Calculations on Ti4Co7Ge3Si3 (R3m) (-1% biaxial strain in the (0001) plane) with r2SCAN yield a cell length a of 10.51 angstrom, a cell length c of 6.556 angstrom, a ρ of 7.192 g cm⁻³, an average nearest-neighbor distance ⟨d$_{NN}$⟩ of 2.368 angstrom, a shortest Co–neighbor distance in the first coordination shell of 2.264 angstrom and a longest Co bond length in the first coordination shell of 2.698 angstrom.
Calculations on TaNbN$_2$ (Cm, #8) (-3% biaxial strain parallel to (010)) with PBE yield an electronic DOS in a window of about ±0.4 eV centered on the Fermi energy of 0.496 states/eV per atom.
With r2SCAN, we obtain for K$_2$PtC$_2$ (P$\bar{3}$m1, #164) (+4.5% biaxial strain parallel to (11$\bar{2}$0)) a lowest optical-branch frequency at the BZ center (negative for an imaginary mode) of 55.83 1/cm.
Calculations on Mg$_3$CdS$_4$ (P$\bar{6}$m2, #187) with SevenNet-l3i5 (machine-learned potential) yield a formation energy of -1.17 eV atom⁻¹.